Computed values

At the transition-state theory on r2SCAN+rVV10 level, the reaction imidazole → N2C3H3* + H* (by N-H scission, opening one of the surface's Si-O bonds) on methylated a-SiO<sub>2</sub> (SiOCH model) with 2.8 Si-CH<sub>3</sub> and 1.4 OH per nm² (1.45 nm² slab cell, gas phase at 10 Pa) (remark: this method missed its lab check on sticking probabilities; a lower path may exist; one patch of a glass that a learned potential made; the slab may have a lower form; with estimated vibrations) shows a log10 of the prefactor of the reaction from the adsorbed state in s⁻¹ (250 °C) of 12.9 and a log10 of the rate constant of the reaction from the adsorbed state in s⁻¹ (250 °C) of -11.7.
At the scalar-relativistic LDA level, an isolated neutral Cd–Cd atom pair (collision: head-on, energy: CM frame, electronic state: lowest found) (remark: not checked against measurements) shows a distance of closest approach (at 1 eV) of 2.270 Å, a distance of closest approach (at 3 eV) of 2.048 Å, a distance of closest approach (at 10 eV) of 1.773 Å, a distance of closest approach (at 30 eV) of 1.515 Å, a distance of closest approach (at 100 eV) of 1.230 Å and a distance of closest approach (at 300 eV) of 0.967 Å.
At the a collision-limit estimate on PBE0-D3(BJ) with Lindemann falloff level, the gas-phase reaction TaF3 → TaF2 + F (remark: not checked against measurements; a ground state's spin is unsure; the products need a change of spin) shows a log10 of an upper bound on the rate constant in s⁻¹ (300 °C, in 100 Pa of N2) of -40.3.
According to r²SCAN, V_O with added H near the a-Al<sub>2</sub>O<sub>3</sub>/a-InGaZnO<sub>4</sub> interface (z = 1.2 Å into amorphous Al<sub>2</sub>O<sub>3</sub>, with z = 0 at interface 1) (remark: one site in one model; the passivant doesn't stay bonded at the defect; this method missed its lab check) has a O-H bond length (charge state +3) of 0.969 Å, a harmonic O-H stretch wavenumber (charge state +3) of 3696 cm-1, an anharmonic O-H stretch wavenumber (charge state +3) of 3517 cm-1, a harmonic O-D stretch wavenumber (charge state +3) of 2691 cm-1 and an anharmonic O-D stretch wavenumber (charge state +3) of 2595 cm-1.
At the optB88-vdW//rev-vdW-DF2 level, NH3 adsorbed on Si-terminated tetragonal MoSi2(112) (remark: the same calculation in rev-vdW-DF2 missed its lab check on binding energies) shows a harmonic free energy of adsorption at 10 Pa (200 °C) of 0.23 eV, a harmonic free energy of adsorption at 10 Pa (300 °C) of 0.45 eV and a harmonic free energy of adsorption at 10 Pa (400 °C) of 0.67 eV.
At the optB88-vdW//rev-vdW-DF2 level, Al(MeCp)(CH3)2 adsorbed on Al/Sc-terminated Al3Sc(111) (remark: the same calculation in rev-vdW-DF2 missed its lab check on binding energies; some starts fell apart, so it may be short-lived) shows a harmonic free energy of adsorption at 10 Pa (200 °C) of -0.16 eV, a harmonic free energy of adsorption at 10 Pa (300 °C) of 0.14 eV and a harmonic free energy of adsorption at 10 Pa (400 °C) of 0.44 eV.
At the GGA-PBEsol level, the band of the antisymmetric C-H stretch of CH3 bonded to Si (6 modes per cell) at the reacting site after the step SiMe3(NMe2) → SiMe3* + NMe2* on bare buckled-dimer Si(100)-p(2×2) surface (slab model with a cell area of 1.2 nm²) (remark: the product may have lower forms) shows a harmonic wavenumber (intensity-weighted mean) of 3025 cm-1.
According to optB88-vdW//r2SCAN+rVV10, tricarbonyl(trimethylenemethane)ruthenium adsorbed on a full inhibitor layer of benzotriazole (bound by benzotriazole → C6H5N3*; 1.9 per nm²) on bare Ru(0001) surface (1.57 nm² periodic slab model) (remark: not checked against measurements) has a molecular adsorption energy (negative if bound) of -0.88 eV.
According to ωB97X-D3(BJ), the gas-phase reaction Ru(chd)(CO)2 + Si(OH)(CH3)(OSiH3)2 → RuH(OSi(CH3)(OSiH3)2)(chd)(CO)2 (second reactant: a molecular model of a silanol beside a methyl; surface modeled: a low-k organosilicate; chd: 1,3-cyclohexadiene) (remark: the new group bends back onto the metal, which a surface may not allow) has a Hirshfeld charge on the Ru in the product of 0.32 e.
At the r²SCAN level, a fluorine atom occupying an oxygen lattice site complexed with a vacant oxygen site in monoclinic Ga<sub>2</sub>O<sub>3</sub> (lowest-energy configuration for each charge state) (remark: not checked against measurements) shows a relaxation volume (charge +1, Fermi level at the valence band top) of -2.2 Å³, a relaxation volume (charge +1, Fermi level at the conduction band bottom) of 5.0 Å³, a slope of the formation energy with tensile biaxial strain in the (001) plane (charge +1, Fermi level at the valence band top) of 96 meV/% and a slope of the formation energy with tensile strain under uniaxial stress along [100] (charge +1, Fermi level at the valence band top) of -29 meV/%.
At the GGA-PBEsol level, monoclinic Hf<sub>0.5</sub>Zr<sub>0.5</sub>O<sub>2</sub> (P21/c) with Sc on 6.25% of its metal sites, 1.56% of its O sites vacant as charge compensation and an extra 3.12% vacant without it (stress-free, Hf<sub>15</sub>Zr<sub>15</sub>Sc<sub>2</sub>O<sub>61</sub> SQS supercell, one configuration) (remark: not checked against measurements) shows a mean static permittivity (at fixed strain) of 19.3, a mean optical permittivity of 5.48, a lowest principal static permittivity (at fixed strain) of 16.1, a middle principal static permittivity (at fixed strain) of 20.0 and a highest principal static permittivity (at fixed strain) of 21.7.
According to HSE06-D3(BJ)//r2SCAN+rVV10, bis(tert-butylimido)bis(dimethylamido)molybdenum adsorbed on NH<sub>2</sub>/NH<sub>3</sub>-terminated AlN(0001), with NH<sub>2</sub> on 3/4 and NH<sub>3</sub> on 1/4 of the topmost Al atoms (1.00 nm² periodic slab model) (remark: not checked against measurements; crowded by its periodic images; the polar slab has an unscreened field) has a molecular adsorption energy (negative if bound) of -1.03 eV.
At the ωB97M-V//ωB97X-D3(BJ) level, e + Ga(SiCl<sub>3</sub>)Cl<sub>2</sub> → SiCl<sub>3</sub> + GaCl<sub>2</sub>+ + 2e (dissociative ionization, gas phase) (remark: not checked against measurements) shows a thermochemical threshold energy at 0 K of 10.99 eV.
At the HSE level, H_O in a-InZnO (In:Zn = 1:1) (remark: a learned potential made the glass; not checked against measurements; leaves out levels buried in the valence band; some of its traps are shallow in r2SCAN, and may ionise in a larger cell) shows a standard deviation over sites of the filled Kohn-Sham defect level (charge -1) of 0.23 eV.
According to r2SCAN+rVV10, a free-standing (101) film of 8 cation layers cut from polar orthorhombic (Pca21) ZrO2 (polar axis c, 1×2 cell, with 3 × (F⁻ added on the positive face and O replaced by F on the negative face) per 74 Å² cell) (remark: not checked against measurements) has an effective coordination number in cation layer 1 (counted from the polarization's positive face) of 5.2, an effective coordination number in cation layer 2 (counted from the polarization's positive face) of 6.8, an effective coordination number in cation layer 3 (counted from the polarization's positive face) of 6.7, an effective coordination number in cation layer 4 (counted from the polarization's positive face) of 6.7, an effective coordination number in cation layer 5 (counted from the polarization's positive face) of 6.7 and an effective coordination number in cation layer 6 (counted from the polarization's positive face) of 6.7.
At the optB88-vdW//rev-vdW-DF2 level, Ti(CH3NCH2)(N(CH3)2)2Cp adsorbed on Si-terminated C54-TiSi2(111) (remark: the same calculation in rev-vdW-DF2 missed its lab check) shows a formation energy (against Ti(s), CH4(g), NH3(g) and H2(g)) of 8.09 eV.
At the r2SCAN-D4//ωB97X-D3(BJ) level, the gas-phase dissociative ionization e⁻ + SeCl(NHMe) → SeCl⁺ + NHMe + 2 e⁻ (remark: not checked against measurements) shows a thermochemical threshold energy at 0 K of 11.60 eV.
According to PBEsol ΔSCF on HSE06 geometries, a Si atom (bonded to 1 F at 1.57 Å and 3 O at 1.60 to 1.62 Å; bonded to the added F; 3.7 Å into the amorphous SiO2 from the interface at the Si face (0001) of 4H-SiC) at an O dangling bond (backed by one Si) with F in place of the O (charge 0; 3.3 Å into the amorphous SiO2 from the interface at the Si face (0001) of 4H-SiC) in a stack of SiO<sub>2</sub>/4H-SiC stack with (0001) and (000-1) interfaces (remark: atoms' shifts narrowly missed their lab check; one small model of the interface; the frozen core made Si's shifts 12% too large in test molecules) has a core-level Si 2p binding-energy shift (relative to the same atom without the defect) of 0.70 eV, an initial-state part of the Si 2p shift (relative to the same atom without the defect) of 0.59 eV and a final-state (screening) part of the Si 2p shift (relative to the same atom without the defect) of 0.11 eV.
At the HSE06 on r2SCAN geometries level, a Zn atom (bonded to 4 O; 3.95 Å from the defect) at interstitial H (charge -1; as a hydroxyl; nearest metals Zn at 2.5 Å, Ga at 2.9 Å, In at 2.9 Å, Ga at 2.9 Å and In at 3.0 Å) in amorphous phase of In-Ga-Zn-O with 3:1:2 cation stoichiometry (remark: such values missed their lab check; a learned potential made the glass; it may ionize in a larger cell; metals trap two of the electrons, and in HSE06 such forms are almost never as stable as charge +1; the sign means little, as η is near 1) shows a quadrupole coupling C_Q of ⁶⁷Zn of 14.0 MHz.
At the DD-r2SCAN level, the boron interstitial in monoclinic HfO<sub>2</sub> (total magnetization (μB): 1 for q = 0, 0 for q = -1) (remark: one charge is never the lowest (negative U); one vibration describes it poorly; the host also self-traps holes; such values missed their lab check) shows an emission width at 0 K (hole capture at charge -1) of 0.42 eV.
According to HSE06 on r2SCAN+rVV10 geometries, a Pca2_1 Hf<sub>0.5</sub>Zr<sub>0.5</sub>O<sub>2</sub> (001) slab in vacuum (6 cation layers) (polar axis c, Hf and Zr in alternate planes, at +3% biaxial strain, with 1 × (OH⁻ added on the positive face and H⁺ added on the negative face) per 28 Å² cell) (remark: not checked against measurements; sensitive to the arrangement of H) has a vacuum level at the polarization's positive face minus that at its negative face of 0.76 eV.
According to PBEsol (partly with r2SCAN force constants) + T-matrix and Boltzmann transport, an iron atom occupying a silicon lattice site in 3C-SiC (charge q = 0, n<sub>def</sub> = 1×10²⁰ cm⁻³) (remark: the same calculation in r2SCAN missed its lab check; from a small supercell, whose images affect the defect strongly) has a mean phonon-defect scattering rate from the force-constant change alone (2 THz) of 0.044 ns⁻¹, a mean phonon-defect scattering rate from the force-constant change alone (3 THz) of 0.25 ns⁻¹, a mean phonon-defect scattering rate from the force-constant change alone (4 THz) of 0.88 ns⁻¹, a mean phonon-defect scattering rate from the force-constant change alone (6 THz) of 4.9 ns⁻¹, a mean phonon-defect scattering rate from the force-constant change alone (8 THz) of 32 ns⁻¹ and a mean phonon-defect scattering rate from the force-constant change alone (12 THz) of 39 ns⁻¹.
At the rev-vdW-DF2 level, adsorbed CH<sub>3</sub>OH on Al-terminated Al<sub>3</sub>Ti(110) (remark: this method missed its lab check) shows an adsorption energy (negative if bound) of -0.69 eV and a formation energy (against CH4(g), H2O(g) and H2(g)) of 0.48 eV.
At the r2SCAN+rVV10 level, the reaction AlEt3 → AlEt2* + Et* (AlEt3 = triethylaluminium) at a full inhibitor layer of butanethiol (bound by BuSH → C4H9S* + ½ H2; 5.9 per nm²), less one molecule per cell, on bare Mo(110) surface (1.54 nm² periodic slab model) (remark: not checked against measurements; the inhibitors move aside, over an unknown barrier; the top may be a constrained point on the way into the layer) shows a transition-state energy (relative to the separated reactants) of 2.70 eV and a shift of the transition-state energy by the inhibitor (inhibited less uninhibited surface, each at its best site) of 5.20 eV.
According to B3LYP-D4/C-PCM with no outer waters, [NiCl<sub>3</sub>(H<sub>2</sub>O)<sub>3</sub>](aq) (octahedral structure, 2S + 1 = 2) (remark: spin-contaminated) has a shortest bond length from Ni to Cl of 2.238 Å, a longest bond length from Ni to Cl of 2.252 Å, a shortest bond length from Ni to water of 2.017 Å and a longest bond length from Ni to water of 2.145 Å.
According to PBEsol ΔSCF on r2SCAN+rVV10 geometries, a surface Ru atom (bonded to H, 6 Al and 4 Ru; level with the adsorbate-free surface's top heavy atom; one of 2 alike) beside reacted HF (split into F (on Al and Ru) and H (on Ru)) on pristine RuAl (110) facet (adsorbed at an areal density of 1.00/nm²) (remark: its lab check passed, but had no case like this; other products may be lower) has a core-level Ru 3d5/2 binding-energy shift (relative to the substrate's own line) of -0.05 eV.
At the r2SCAN with HSE06 band edges level, the zinc interstitial in Al<sub>7</sub>GaN<sub>8</sub> (space group Cm) (ordered compound, μ<sub>i</sub> set to the pure elements) (remark: a lower state may be missing; not checked against measurements) shows a formation energy with Fermi level in mid gap of 5.77 eV and a most stable charge with Fermi level in mid gap of 2 e.
According to LDA on r2SCAN+rVV10 geometries, t-BaTiO<sub>3</sub>(001) (space group P4mm) between TiN(001) electrodes in short circuit (16 cation planes thick, ending in TiO2 below and BaO above, rock-salt TiN strained to fit the film, abrupt single-domain model, polarized toward the top interface) (remark: the same calculation in HSE06 missed its lab check; the electrode is strained by up to 6.1%; carriers spilled into the film in r2SCAN+rVV10, so barriers and fields reflect a pinned band edge, not the interface) has an electron barrier (interface that the polarization points away from) of -0.06 eV, an electron barrier (interface that the polarization points toward) of -0.24 eV, a hole barrier (interface that the polarization points away from) of 1.83 eV and a hole barrier (interface that the polarization points toward) of 2.01 eV.
According to GGA-PBEsol, a 1T-HfS<sub>2</sub>-monolayer-supported W6 cluster (minimum-energy configuration found, non-reacted with the surface) (remark: the same calculation in r2SCAN+rVV10 missed its lab check; rests on an intact structure that is metastable against reacting with the surface) has a binding energy per atom against isolated adatoms (positive if bound) of 0.80 eV, an energy to detach one atom as an isolated adatom of 1.84 eV, an energy per atom relative to the bulk metal of 2.67 eV, a binding energy per atom against free atoms (positive if bound) of 6.47 eV, an energy to split into adsorbed clusters of 4 and 2 atoms of 3.74 eV and an energy to split into adsorbed clusters of 3 and 3 atoms of 4.07 eV.
At the HSE06//r2SCAN+rVV10 level, the reaction O(surface) + 2 HF(g) → 2 F(surface) + H2O(g) on reconstructed, F-bearing fluorinated wurtzite ZnO(10-10) after substitution of F for O (3.0 O sites per nm², 2 F per site) (in-plane supercell area: 1.34 nm2) (remark: not checked against measurements; a rebuilt layer, which a real surface needn't reach) shows a mean reaction energy (from zero up to this coverage) of -1.23 eV and a mean reaction energy (from 2.2 per nm² up to this coverage) of -1.12 eV.
At the r2SCAN+rVV10 level, the removal of one surface atom as CuBr2(g) on initially bare Cu(100), after adsorbing 11.8 Br per nm² (1.01 nm² cell) (remark: not checked against measurements; a rebuilt layer, which a real surface needn't reach; an upper bound) shows a removal energy (at the easiest site found, with any ligands taken from the surface) of 1.98 eV.
According to r2SCAN-D4/SMD//B3LYP-D4, the aqueous cleavage of the Si-Cl bond of Si(SiH3)3-Cl (a cluster model of silicon after a halogen's etch) by HO2⁻ (keeping its O-O bond) (3 additional explicit H₂O, etchant at 1 mol L⁻¹, associative reaction path) (remark: this method missed its lab check; rough, as its top isn't a saddle) has a Gibbs energy barrier at 25 °C (largest rise from the reactants or any minimum reached first) of 36.0 kJ/mol and a log10 of the Eyring rate per bond in s⁻¹ (25 °C, 1 mol/L of etchant) of 6.5.